First-principles data

Task: estimate the DFT-r2SCAN result for an O atom (bonded to 3 In and 1 Ga; 3.65 Å from the defect) at an O vacancy (charge 0; the missing O was bonded to 3 In and 1 Ga; nearest metals In at 1.5 Å, Ga at 1.8 Å, In at 2.6 Å, In at 2.7 Å and Ga at 3.2 Å) in reduced-density amorphous InGaZnO₄ (ρ = 5.53 g cm⁻³) (remark: such values missed their lab check; a learned potential made the glass; includes a lasting rearrangement of the glass).
Answer: C_Q(¹⁷O) 1.40 MHz and η (EFG) 0.54